compound	space group	system	theory	remark	result
AuTa<sub>3</sub>	#123	-	DFT (LDA)	-	average DOS within approximately ±0.2 eV of the Fermi level 0.860 states/eV per atom; average Fermi velocity 3.947 10⁵ m/s
CSi<sub>3</sub>Sn<sub>2</sub>	#44	-	DFT-HSE06	-	average volume per atom 20.5 Å³/atom
Mg<sub>3</sub>N<sub>6</sub>TiZr<sub>2</sub>	#12	-	AM05	doubtful: it includes the strain energy of another functional's geometry	formation enthalpy -1.58 eV per atom
GeLi<sub>2</sub>S<sub>2</sub>Se<sub>2</sub>Sr	#5	ε<sub>biax</sub> = -1% in the (001) plane	DFT-r2SCAN	-	average volume per atom 22.4 Å³/atom